Ta3Pd3Te14 in P21/m
functional: r2SCAN+rVV10
cell volume per atom: 27 Å3/atom

CuNi3O6 in R3, no. 146
functional: r²SCAN
cell volume per atom: 9 Å3/atom

Al32GeSi15Te16 in P-4
functional: HSEsol
cell volume per atom: 26 Å3/atom

Ca3Be2Si4 in P-62m, no. 189
functional: r²SCAN
cell volume per atom: 19 Å3/atom

In2AsSe in P4/mmm, no. 123
functional: r2SCAN+rVV10
cell volume per atom: 23 Å3/atom

SmPtP in P-6m2, no. 187
functional: r²SCAN
cell volume per atom: 20 Å3/atom

Rb16K7PbRh8Cl48 in Cm
functional: r²SCAN
cell volume per atom: 33 Å3/atom

Ho3Fe2Ni7 in R-3m, no. 166
functional: r²SCAN
cell volume per atom: 14 Å3/atom

Fe5Pt3 in Cmmm, no. 65
functional: r²SCAN
cell volume per atom: 14 Å3/atom

CaSb2Te4 in R-3m, no. 166
functional: r2SCAN+rVV10
cell volume per atom: 33 Å3/atom

WGe2 in Pnma, no. 62
functional: r²SCAN
cell volume per atom: 16 Å3/atom

K2NaAlAs2 in Ibam
functional: r²SCAN
cell volume per atom: 27 Å3/atom